DFT results

We ran r2SCAN ΔSCF on an O atom (neighbours Ga at 1.88 Å (which has 4 O), Zn at 2.04 Å (4 O), In at 2.11 Å (5 O), Zn at 2.37 Å (4 O); 2.05 Å from the defect) at an O vacancy (charge +2; the missing O was bonded to 2 In and 2 Zn; nearest metals Zn at 2.1 Å, In at 2.3 Å, In at 2.4 Å, Zn at 2.6 Å and Ga at 3.2 Å) in amorphous InGaZnO4 (a-InGaZnO4) (remark: not checked against measurements; a learned potential made the glass; without the cell's charged background, about 0.2 eV higher per unit of positive charge) and found that its XPS chemical shift ΔEb of the O 1s level relative to its mean in the defect-free film is 0.52 eV.